Computed values

At the hybrid DFT (HSE06) level, a nearest-neighbor C_O–Sr_Zr pair in baddeleyite (O2Zr) (most stable configuration of each charge state) (remark: its two charges lie on unlike sites or axes; a charge isn't stable at this strain; not checked against measurements) shows a transition level above the valence band top at +2% biaxial strain in the (001) plane (+2/0) of 3.297 eV.

At the hybrid DFT (HSE06) level, a nearest-neighbor La_Hf–H_i pair in zircon-type HfO4Si (most stable configuration of each charge state) (remark: the supercell may bias an open shell's anisotropy; a charge isn't stable at this strain; not checked against measurements) shows a transition level above the valence band top at +2% biaxial strain in the (001) plane (+2/+1) of 0.111 eV.

At the hybrid DFT (HSE06) level, a nearest-neighbor Al_Si–H_i pair in N2OSi2 (Cmc2_1) (most stable configuration of each charge state) (remark: the supercell may bias an open shell's anisotropy; a charge isn't stable at this strain; not checked against measurements) shows a transition level above the valence band top at +2% biaxial strain in the (001) plane (+1/0) of -0.015 eV.